## SiBiTe3 in P21/m
TASK results
remark: doubtful
density of states within about 0.2 eV of the Fermi energy: 0.292 states/eV per atom

## Hf₅Ir₄Pd in P4/mmm
r2SCAN meta-GGA results
cell volume per atom: 17.3 A^3/atom

## NaIn3Sb2Te2 in P-4m2
SCAN+rVV10 results
remark: doubtful: the gap is so narrow that the bands may be inverted
electron effective mass m*: 0.05 m₀

## ScPtCuTl in F-43m
HSE06 hybrid DFT results
theoretical band gap: 0.00 eV

## WCo₇ in Fm3̄m
DFT-LDA results
cell volume per atom: 10.5 A^3/atom

## Pd₁₅AgSn₄ in P4/mmm
PET-OMat-S (machine-learned potential) results
E_f: -0.42 eV per atom

## In₃GaV₄O₁₆ in C2
WC results
theoretical smallest direct gap: 1.687 eV

## PbMnZnF6 in P312
MACE-MPA-0 (machine-learned potential) results
G_VRH: 25.69 GPa
Young's modulus (Voigt–Reuss–Hill average): 68.23 GPa
elastic stiffness c11: 105.6 GPa
elastic stiffness c12: 56.05 GPa
elastic stiffness c13: 51.25 GPa
elastic stiffness c33: 76.78 GPa

## PbSi₅ in Fmm2
r2SCAN meta-GGA results
cell volume per atom: 24.1 A^3/atom

## Hf₂ZrCo in Cmc2₁, ε_[100] = -2.4%, uniaxial
HISS results
cell volume per atom: 19.4 A^3/atom

## C₁₈H₁₂F₄ in P1̄
HSE06+D3(BJ) results
remark: doubtful
electron effective mass m*: 1.95 m₀

## La₂CuAu₃Sb₄ in P4̄m2
SCAN+rVV10 results
remark: doubtful: it includes the strain energy of another functional's geometry
E_f: -0.66 eV per atom

## USb in Fm-3m
DFT-LDA results
elastic stiffness c12: 5.14 GPa
elastic stiffness c44: 3.96 GPa
largest single-site spin moment (m_max): 2.137 μ_B
Poisson's ratio (Voigt–Reuss–Hill average): 0.350
experimental value: ordered moment 2.73 μB (for U)

## MnFe2Pt2Pd5 in P4mm, -2.4% biaxial strain in the (001) plane
SevenNet-0 (machine-learned potential) results
cell volume per atom: 13.9 A^3/atom

## Ca₃Ag₃SbP₂ in P6̄
GGA-PBEsol results
cell volume per atom: 20.7 A^3/atom

## Ti₇Ni₆ in R3̄m, ε_biax = -0.75% in the (0001) plane
r2SCAN meta-GGA results
cell volume per atom: 13.3 A^3/atom